At the HSE06-D3(BJ)//r²SCAN+rVV10 level, a neutral C atom on As's site in clean GaAs(001)-β2(2×4) (2.55 nm² cell) (remark: r2SCAN+rVV10 missed its lab check; a carrier lies partly on the slab's underside; its electronic state is in doubt; may include the trapping of the dopant's carrier) shows a segregation energy from the seventh atomic layer to the top atomic layer (negative if favourable) of 0.06 eV, a segregation energy from the seventh atomic layer to the third atomic layer (a fourfold site) (negative if favourable) of -0.61 eV, a segregation energy from the seventh atomic layer to the third atomic layer (a threefold site next to one anion) (negative if favourable) of 0.14 eV and a segregation energy from the seventh atomic layer to the fifth atomic layer (negative if favourable) of -0.15 eV.